Computed values

* H loss from SiHN(C(CH$_3$)(NCH$_3$))(CH$_3$)* to give SiN(C(CH$_3$)(NCH$_3$))(CH$_3$)* + H* on the Cu(111) facet: optB88-vdW//rev-vdW-DF2 (remark: the same calculation in rev-vdW-DF2 missed its lab check) intrinsic activation energy of the surface step, from the adsorbed reactant 0.51 eV
* clean ($\bar{1}$11)-oriented monoclinic HfO$_2$ surface, surface Hf atom (bonded to 6 O, and to N of the adsorbate; 1.3 Å below the adsorbate-free surface's top heavy atom; one of 2 alike) beside the adsorbed product of the step SiMe3(NMe2) → SiMe3* + NMe2*, adsorption density 0.76 nm⁻²: PBEsol ΔSCF on r²SCAN+rVV10 geometries (remark: its lab check passed, but had no case like this; the product may have lower forms; less sure for a transition metal in a compound) Hf 4f7/2 CLS relative to the substrate component -0.08 eV
* gas-phase dissociative electron attachment e⁻ + ZrF2(NMe2)2 → ZrF2(NMe2) + NMe2⁻: B2GP-PLYP-D3(BJ)//ωB97X-D3(BJ) (remark: not checked against measurements) thermochemical threshold at 0 K 3.38 eV
* amorphous SiO$_2$ with 4.1 OH/nm², HfCl4 adsorbed on a full inhibitor layer of butyl(dimethylamino)dimethylsilane (bound by SiMe2(nBu)(NMe2) + H* → SiC6H15* + C2H7N; 2.1 per nm²), less one molecule per cell,, surface cell area 1.45 nm²: transition-state theory on optB88-vdW//r²SCAN+rVV10 (remark: not checked against measurements; one patch of a glass that a learned potential made; the slab has a lower form; with estimated vibrations) activation energy for molecular desorption from the Arrhenius equation at 250 °C 1.04 eV, lg(k$_{des}$/s⁻¹), molecular desorption, T = 150 °C 5.3, lg(k$_{des}$/s⁻¹), molecular desorption, T = 250 °C 7.7, lg(k$_{des}$/s⁻¹), molecular desorption, T = 350 °C 9.3
* H-terminated Si(111) with one H per top-layer Si atom, etch step (*Si)SiBr3 + Br2(g) → *SiBr + SiBr4(g) (Br2 breaking the last Si-Si back bond), 1.15 nm² supercell: rev-vdW-DF2//r²SCAN+rVV10 (remark: not checked against measurements) ΔE$_{ads}$ before reaction (negative if bound) -0.35 eV, reaction energy at infinite separation of both reactants and products -2.15 eV, reaction energy before product desorption, relative to the separated reactants -2.44 eV, desorption energy of the volatile product 0.29 eV
* gaseous CoMe2, name: dimethylcobalt: ωB97M-V//ωB97X-D3(BJ) Co 3d character of the excess-electron orbital in the relaxed anion 60 %, Co 4s character of the excess-electron orbital in the relaxed anion 34 %, rms radius of the added electron's orbital at the anion equilibrium geometry 1.5 angstrom
* a-InGaZnO$_4$ (cooling rate 3 K/ps), Zn atom (bonded to 4 O; 2.54 Å from the defect) at interstitial H (charge +1; as a hydroxyl; nearest metals Zn at 2.4 Å, Zn at 2.5 Å, In at 2.7 Å, Ga at 2.7 Å and Zn at 2.8 Å): DFT-r2SCAN (remark: not checked against measurements; a learned potential made the glass; includes a lasting rearrangement of the glass; without the cell's charged background, about 0.2 eV higher per unit of positive charge; with the core hole its sign may differ) initial-state ΔBE(Zn 1s) vs. the Zn mean in the defect-free film -0.13 eV, Zn 1s binding energy shift in the initial-state approximation, relative to the same atom without the defect -0.03 eV
* isolated O⁰–Ni⁰ atom pair, most stable electronic state found within the spin-unrestricted approach: scalar-relativistic r²SCAN N↑ − N↓ at 0.9 Å separation 2, N↑ − N↓ at 1 Å separation 2, N↑ − N↓ at 1.1 Å separation 2, N↑ − N↓ at 1.2 Å separation 2, N↑ − N↓ at 1.3 Å separation 2, N↑ − N↓ at 1.4 Å separation 2